First-principles data

compound, functional, result
"C hopping along NH(for O)-Si⁴⁺-O at a Si(110)/SiO2 interface, model A (around 17: Si-O-Si 135° and 117°) at -3.5% strain", "r2SCAN (VASP, relaxed, arrangements: 3)", ΔE_f referenced to the same atom in the Si crystal 3.27 eV
"Ge hopping along Si²⁺-O-Si⁴⁺ at a Si(110)/SiO2 interface, model D (across 26: Si-O-Si 156°)", HSE06 hybrid DFT, ΔE_f referenced to the same atom in the Si crystal 3.33 eV
"Si hopping along O-Si⁴⁺-O at a Si(110)/SiO2 interface, model A (around 12: Si-O-Si 131° and 129°) at -0.1% strain", HSE06 hybrid DFT, ΔE_f referenced to the same atom in the Si crystal 3.88 eV
"Si⁰–Si²⁺–O diffusion pathway for oxygen at the interface between (001) silicon and SiO2 (model B, entry 20: Si–Si = 2.36 Å, Si–O–Si = 142°)", "PET-MAD (a learned potential, repeats: 2x2x1)", ΔE_f referenced to the same atom in the Si crystal -1.22 eV
"Sb migration along the Si⁰–Si²⁺–O path at a thick Si(001)/SiO2 interface (model C, entry 30, Si–Si bond length 2.33 Å, Si–O–Si bond angle 141°)", "r2SCAN (VASP, on a learned potential's structure, mesh: 4, spin orbit: False)", ΔE_f referenced to the same atom in the Si crystal 3.53 eV
"He hopping along O-Si⁴⁺-O at a Si(110)/SiO2 interface, model C (around 20: Si-O-Si 137° and 133°)", HSE06 hybrid DFT, ΔE_f referenced to the same atom in the Si crystal -1.24 eV
"selenium jump along Si(IV)-N-Si(IV) in -2.1%-strained amorphous SiO2 (model B, across bridge 1, a 114° Si-O-Si bridge with O replaced by N)", HSE06 hybrid DFT, ΔE_f referenced to the same atom in the Si crystal -0.73 eV; reaction energy ΔE for the diffusion step -0.140 eV; migration energy barrier 0.62 eV
"S hop in model B, entry 45 (Si(001)/SiO2 interface, path Si(0)-Si(+2)-Ge with substitutional Ge_O, r(Si-Si) = 2.33 Å, θ(Si-O-Si) = 149°) at ε = +1.0%", PET-MAD (a learned potential), ΔE_f referenced to the same atom in the Si crystal -1.19 eV
"As moving between two O atoms bonded to the same Si⁴⁺ at the Si(111)/SiO2 interface (model A, around site 14, with Si–O–Si angles of 139° and 118°)", "HSE06 (VASP, on relaxed structures, arrangements: 3)", ΔE_f referenced to the same atom in the Si crystal 6.05 eV
B transfer between bridging O atoms on the same Si⁴⁺ (Si–O–Si angles 119° and 138°) around site 1 in a-SiO2 model A, "HSE06 (CP2K, on relaxed structures)", ΔE_f referenced to the same atom in the Si crystal 2.49 eV
Si²⁺–O–Si³⁺ migration path of S across bridge 12 (Si–O–Si = 135°) at the model A Si(111)–SiO2 interface, HSE06 hybrid DFT, ΔE_f referenced to the same atom in the Si crystal 0.86 eV; reaction energy ΔE for the diffusion step 0.240 eV; migration energy barrier 1.00 eV
P transfer between bridging O atoms on the same Si⁴⁺ (Si–O–Si angles 144° and 140°) around site 100 in a-SiO2 model A, HSE06 hybrid DFT, ΔE_f referenced to the same atom in the Si crystal 3.84 eV